DFT results

hexagonal KScO2 (space group No. 194) by LDA → formation enthalpy -3.13 eV per atom
HfTi3CN3 (space group Pm-3m) by PBEsol → average DOS within approximately ±0.2 eV of the Fermi level 0.339 states/eV per atom, Voigt–Reuss–Hill shear modulus 204.9 GPa, Young's modulus (Voigt–Reuss–Hill average) 497.2 GPa, elastic constant C11 643.7 GPa, elastic constant C12 111.6 GPa, elastic constant C44 171.9 GPa
rhombohedral Cd4ZnSTe4 (space group No. 160), (11-20)-plane biaxial strain: -0.5% by r²SCAN0 → calculated minimum vertical band gap 2.076 eV, strain energy 0.396 meV atom⁻¹, average in-plane stress (tensile positive) -0.403 GPa
rhombohedral Mg2Zn3Se5 (space group No. 160) by LMBJ → calculated E_g 3.01 eV
rhombohedral CsBiTe2 (space group No. 166) by PBEsol → lowest optical phonon frequency at Γ (imaginary shown as negative) 43.99 cm^-1
LaMg6Al2 (space group P4/mmm) by r2SCAN → ρ_calc 2.665 g cm⁻³, mean nearest-neighbor separation 2.894 Å, cell parameter a 4.561 Å, lattice parameter c 10.14 Å, mean distance d_avg of the 16 nearest atoms from the La site 3.576 Å
tetragonal IrNi2InB (space group No. 123) by PET-OMat-S (machine-learned potential) → compression modulus 187 GPa
trigonal Cd2OTe (space group No. 156), external pressure of 1 GPa by HSE06 → average DOS within approximately ±0.2 eV of the Fermi level 0.163 states/eV per atom, mean Fermi velocity ⟨v_F⟩ 3.772 10⁵ m/s